DFT results

indium zinc oxide (amorphous, 2 In per 1 Zn), In atom (bonded to 6 O; 3.32 Å from the defect) at interstitial H (charge -1; as H on metal; nearest metals Zn at 2.0 Å, In at 2.0 Å, Zn at 2.0 Å, Zn at 2.3 Å and Zn at 3.1 Å) by HSE06 on r2SCAN geometries (remark: such values missed their lab check, which had only other elements; a learned potential made the glass; it may ionize in a larger cell; usually not the lowest form at this charge) → quadrupole coupling constant C_Q of ¹¹⁵In -109 MHz
amorphous In-Ga-Zn oxide (In:Ga:Zn = 10:1:1), In atom (bonded to 6 O; 2.83 Å from the defect) at an O vacancy holding two H (charge +2; as one H on metal and a hydroxyl; the missing O was bonded to 2 Ga and 1 Zn; nearest metals Ga at 1.8 Å, Zn at 1.9 Å, Ga at 2.8 Å, Ga at 3.2 Å and In at 3.5 Å) by r2SCAN (remark: such values missed their lab check, which had only other elements; a learned potential made the glass) → quadrupole coupling constant C_Q of ¹¹⁵In 270 MHz, η (EFG) 0.40
amorphous In-Ga oxide (In:Ga = 1:5), In atom (with a share of the trapped electrons; neighbours O at 2.15, 2.16, 2.19 and 2.27 Å; nearest metal Ga at 2.65 Å; 1.77 Å from the defect) at an O vacancy holding one H (charge -1; as H on metal; the missing O was bonded to 1 In and 2 Ga; nearest metals Ga at 1.7 Å, In at 1.8 Å, Ga at 2.2 Å, Ga at 3.2 Å and Ga at 3.3 Å) by LAK on r2SCAN geometries (remark: such values missed their lab check, which had only other elements; a learned potential made the glass; metals trap two of the electrons, and in HSE06 such forms are almost never as stable as charge +1) → quadrupole coupling constant C_Q of ¹¹⁵In 326 MHz, η (EFG) 0.76
amorphous In-Ga oxide (In:Ga = 1:2), In atom (bonded to 5 O; 3.97 Å from the defect) at interstitial H (charge +1; as a hydroxyl; nearest metals Ga at 2.6 Å, Ga at 2.6 Å, Ga at 2.7 Å, Ga at 3.1 Å and In at 3.3 Å) by LAK on r2SCAN geometries (remark: such values missed their lab check, which had only other elements; a learned potential made the glass; includes a lasting rearrangement of the glass) → quadrupole coupling constant C_Q of ¹¹⁵In 194 MHz
indium zinc oxide (amorphous, 1 In per 2 Zn), In atom (bonded to 6 O at 2.17 to 2.34 Å), defect-free, quenched sample 7 by LAK on r2SCAN geometries (remark: such values missed their lab check, which had only other elements; a learned potential made the glass) → quadrupole coupling constant C_Q of ¹¹⁵In 102 MHz
amorphous In-Zn oxide (In:Zn = 5:1), In atom (bonded to 5 O; 2.35 Å from the defect) at an O vacancy (charge +2; the missing O was bonded to 3 In; nearest metals In at 2.3 Å, In at 2.5 Å, In at 2.8 Å, In at 3.2 Å and In at 3.2 Å) by LAK on r2SCAN geometries (remark: such values missed their lab check, which had only other elements; a learned potential made the glass) → quadrupole coupling constant C_Q of ¹¹⁵In -229 MHz
amorphous In-Ga-Zn oxide (In:Ga:Zn = 3:2:1), In atom (bonded to 5 O; to 6 O without the defect; 2.83 Å from the defect) at an O vacancy holding two H (charge +2; as one H on metal and a hydroxyl; the missing O was bonded to 2 In, 1 Ga and 1 Zn; nearest metals Zn at 1.8 Å, Ga at 1.9 Å, In at 2.8 Å, In at 2.8 Å and In at 3.2 Å) by HSE06 on r2SCAN geometries (remark: such values missed their lab check, which had only other elements; a learned potential made the glass) → quadrupole coupling constant C_Q of ¹¹⁵In 312 MHz
In₂O₃ with an amorphous structure, In atom (bonded to 5 O at 2.05 to 2.30 Å), defect-free, quenched sample 5 by LAK on r2SCAN geometries (remark: such values missed their lab check, which had only other elements; a learned potential made the glass) → quadrupole coupling constant C_Q of ¹¹⁵In 255 MHz
amorphous oxide with a metal composition of In:Ga:Zn = 1:1:2, In atom (with a share of the trapped electrons; neighbours O at 2.07, 2.20, 2.23, 2.35 and 2.40 Å; nearest metal Zn at 3.02 Å; 1.93 Å from the defect) at an O vacancy (charge 0; the missing O was bonded to 2 In, 1 Ga and 1 Zn; nearest metals Ga at 1.6 Å, In at 1.9 Å, Zn at 2.3 Å, In at 2.7 Å and Ga at 3.0 Å) by r2SCAN (remark: such values missed their lab check, which had only other elements; a learned potential made the glass; includes a lasting rearrangement of the glass) → quadrupole coupling constant C_Q of ¹¹⁵In 91 MHz, η (EFG) 0.70
amorphous In-Ga-Zn oxide (In:Ga:Zn = 5:1:3), In atom (with a share of the trapped electrons; neighbours O at 2.12, 2.18, 2.30 and 2.52 Å; nearest metal Zn at 3.11 Å; 3.77 Å from the defect) at interstitial H (charge -1; as a hydroxyl; nearest metals Zn at 2.5 Å, Zn at 2.8 Å, In at 2.8 Å, In at 2.8 Å and Zn at 2.8 Å) by r2SCAN (remark: such values missed their lab check, which had only other elements; a learned potential made the glass; it may ionize in a larger cell; metals trap two of the electrons, and in HSE06 such forms are almost never as stable as charge +1; includes a lasting rearrangement of the glass; the sign means little, as η is near 1) → quadrupole coupling constant C_Q of ¹¹⁵In -176 MHz, η (EFG) 0.94
amorphous oxide with a metal composition of In:Ga:Zn = 4:2:3, In atom (bonded to 6 O; 3.86 Å from the defect) at an O vacancy holding one H (charge -1; as H on metal; the missing O was bonded to 1 In, 1 Ga and 1 Zn; nearest metals Ga at 1.8 Å, Zn at 2.5 Å, In at 2.6 Å, Zn at 3.0 Å and In at 3.5 Å) by LAK on r2SCAN geometries (remark: such values missed their lab check, which had only other elements; a learned potential made the glass; it may ionize in a larger cell; metals trap two of the electrons, and in HSE06 such forms are almost never as stable as charge +1) → quadrupole coupling constant C_Q of ¹¹⁵In 122 MHz
indium gallium oxide (amorphous, 2 In per 1 Ga), In atom (bonded to 6 O at 2.12 to 2.63 Å), defect-free, quenched sample 3 by r2SCAN with semicore states (remark: such values missed their lab check, which had only other elements; a learned potential made the glass) → quadrupole coupling constant C_Q of ¹¹⁵In -216 MHz